DFT-r2SCAN run on SrLaAu3 (131) (Cmcm, no. 63) finished: electron work function = 3.00 eV
DFT-r2SCAN run on FeCo4Ga (001) (C2/m, no. 12) finished: electron work function = 4.42 eV